Crystal, Space group, Case, Theory, Remark, Result
antipolar orthorhombic (Pbca) ZrO2 with Al on 12.5% of the cation sites and F on 6.25% of the anion sites, -, "stress-free, one quasi-random Zr28Al4O60F4 cell", HSE06 on r2SCAN+rVV10 geometries, not checked against measurements; the polar phase is strongly distorted; a more distorted form of the stress-free polar phase is lower, "top of the occupied states relative to that of the polar Pca2_1 phase, anion-aligned 0.11 eV; anion-aligned conduction band edge, with the polar Pca21 phase's conduction band edge as zero -0.25 eV"
molybdenum disilicide, I4/mmm, "free-standing (110) slab, 0.68 nm thick,, 3 atomic layers thick, top surface covered by an ordered nitrogen overlayer at 5.6 atoms nm⁻², T = 300 K, current ∥ [1-1-1], from atomic-sphere projections", r2SCAN meta-GGA, -, ballistic conductance fraction on the N adatoms 5.0 %; proportion of the total ballistic conductance G_bal on the Mo and Si atoms of plane 1 from the top 26.6 %; proportion of the total ballistic conductance G_bal on the Mo and Si atoms of plane 2 from the top 8.1 %; proportion of the total ballistic conductance G_bal on the Mo and Si atoms of plane 3 from the top 60.3 %